Y₂SrS₃ (space group P3̄m1), ordered P3̄m1 structure with 17% unlike-atom pairs / MACE-MPA-0 (machine-learned potential) / E_f: -2.03 eV per atom
Zn₂Be₂NaP₃ (space group C2/m), ordered R3̄m structure with 67% unlike-atom pairs / DFT-PBEsol / median optical excitation energy: 4.223 eV